When the (100) face of HfRuPdGa (No. 119) (d_slab = 10.5 Å) is calculated with WC, the near-Fermi-level density of states (DOS, window half-width ≈ 0.2 eV) is 0.543 states/eV per atom. When bulk AsSBr (phase not stated) is measured, the band gap is 2.5 eV (temperature dependence of conductivity). We ran rVV10 on a two-dimensional (2D) nanosheet of AsSBr (No. 11) (number of layers: 2) and found that its calculated electronic band gap is 1.33 eV. When MgBeSn2As4 (No. 82) is calculated with PBE0, the volume is 24.6 Å^3/atom. When a neutral Pt-on-Si antisite in Ba2PtSi (R3m) (28-atom cell, from the pure elements) is calculated with HSE06 (remark: doubtful: it includes the strain energy of another functional's geometry), the ΔEf is -0.02 eV. We ran r²SCAN+SOC on the (0001) face of Rh (rhodium) (No. 166) (d_slab = 6.5 Å) and found that its near-Fermi-level density of states (DOS, window half-width ≈ 0.2 eV) is 1.566 states/eV per atom. When a neutral Rb vacancy in RbCuCl3 (C2/c) (40-atom cell, from the pure elements) is calculated with r²SCAN+D3(BJ), the ΔEf is 5.39 eV. We ran vdW-DF2 on Ga4AsPSb2 (P-1) and found that its near-Fermi-level density of states (DOS, window half-width ≈ 0.4 eV) is 0.435 states/eV per atom. When TlMnSbI6 (No. 149) is calculated with HSE06, the formation enthalpy is -0.72 eV atom⁻¹. We ran r2SCAN on HfNi8 (I4/mmm) (remark: doubtful: it includes the strain energy of another functional's geometry) and found that its formation enthalpy is -0.17 eV atom⁻¹. We ran N12 on the (110) face of Ir3Se2Te4 (No. 12) (d_slab = 11.6 Å) and found that its near-Fermi-level density of states (DOS, window half-width ≈ 0.2 eV) is 0.411 states/eV per atom. When Sn3Ge5S3Te5 (No. 6) is calculated with r²SCAN+rVV10, the calculated largest gap near EF is 0.401 eV and the calculated HOMO-LUMO gap is 0.401 eV. We ran vdW-DF-cx on Ni substituting for Pt in PtN2 (Pa-3) (1 in 16) (remark: doubtful: it includes the strain energy of another functional's geometry) and found that its ΔE_sub is 0.21 eV. We ran r²SCAN+D3(BJ) on a two-dimensional (2D) nanosheet of TiSn3S3Se5 (No. 6) (number of layers: 2) and found that its cleaving energy is 0.33 J/m2. We ran PBEsol on the (110) face of Hf5Fe4Cu (No. 123) (d_slab = 8.7 Å) and found that its surface formation energy is 2.25 J/m2. When the (100) surface of ThCr2Si2-type TbFe2Ge2 (I4/mmm) (4.0 Å film) is calculated with PBEsol, the near-Fermi-level density of states (DOS, window half-width ≈ 0.2 eV) is 1.653 states/eV per atom, the spin polarization near the Fermi level is -69.38 % and the maximum spin magnetic moment on a single atom is 5.727 μB. When the (110) face of K2MnHgCl6 (No. 2) (d_slab = 7.2 Å) is calculated with PBEsol (remark: not the ground state), the CBM depth below vacuum is 3.78 eV. When a Zn_Al center in MgY2Al (No. 123) (substituted fraction x = 1/8) is calculated with r2SCAN, the near-Fermi-level density of states (DOS, window half-width ≈ 0.4 eV) is 0.686 states/eV per atom. As measured, bulk ScCo2 (MgCu2 type, Fd-3m) has a band gap of 0 eV (a metal, no gap). When the (10-10) surface of ScCo2 (P63/mmc) (12.4 Å film) is calculated with HSE06, the calculated electronic band gap is 0.00 eV. When the (100) face of CdHg2Te3 (No. 119) (d_slab = 4.6 Å) is calculated with HISS, the calculated lowest direct bandgap is 2.315 eV. When Ca6CoNiMn2O12 (No. 155) is calculated with PBEsol+DMFT (remark: not the ground state), the largest screened d-shell local moment in the paramagnetic phase is 2.927 μB and the max. d-shell μ_inst is 3.119 μB. When Fe2Co2Ni (No. 160) is calculated with r2SCAN, the near-Fermi-level density of states (DOS, window half-width ≈ 0.2 eV) is 0.870 states/eV per atom, the spin polarization near the Fermi level is -69.87 % and the maximum spin magnetic moment on a single atom is 2.902 μB. We ran r²SCAN+D3(BJ) on the (010) face of HfSn2SiO8 (No. 71) (d_slab = 9.8 Å) and found that its ionization potential (IP) is 6.78 eV. When the (010) face of Hf5Zn (No. 65) (d_slab = 6.5 Å) is calculated with EV93, the work function φ is 3.42 eV. When Ag7Cu3 (P4/mmm) is calculated with optB88-vdW, the near-Fermi-level density of states (DOS, window half-width ≈ 0.2 eV) is 0.281 states/eV per atom. When the (001) face of BaTeS3 (No. 62) (d_slab = 16.5 Å) is calculated with SG4 (remark: doubtful: it includes the strain energy of another functional's geometry), the surface formation energy is 0.23 J/m2. We ran PBEsol on Ti3Pt2PdZn2Al (No. 38) and found that its B0 is 172 GPa. When the (10-10) surface of Ta2C (P-31m) (17.1 Å film) is calculated with SG4, the near-Fermi-level density of states (DOS, window half-width ≈ 0.2 eV) is 0.488 states/eV per atom. When a Pd_Fe center in LiLa2FeO6 (No. 148) (substituted fraction x = 1/4) is calculated with PBEsol+SOC (remark: not the ground state; doubtful: the moment doesn't fit the electron count, so bands are partly filled on this k-mesh), the M_tot per cell is 9.79 μB, the maximum spin magnetic moment on a single atom is 2.276 μB and the highest atom-resolved orbital moment mL in absolute value is 0.012 μB. We ran HSE06 on Sb substituting for Cd (site 3 of 3) in Cd4STe3 (Pmn21) (1 in 16) and found that its lattice parameter along the a axis is 9.144 Å, its unit cell dimension b is 7.797 Å, its c-axis lattice parameter is 7.432 Å, its average bond length at the dopant site (4 nearest neighbors) is 3.016 Å and its relative change in volume per atom is 1.553 %. We ran r²SCAN+SOC on a Sb_Nb center in a sheet of NbOBr2 (niobium oxide dibromide) (substituted fraction x = 1/8) (remark: doubtful: it includes the strain energy of another functional's geometry) and found that its ΔE_sub is 4.50 eV. When the (001) face of PdAu3In2 (No. 12) (d_slab = 8.9 Å) is calculated with HSE06, the work function φ is 4.27 eV. We ran r2SCAN on Ir4BiAs3S4 (R3) and found that its conduction-band effective mass is 0.81 m_0.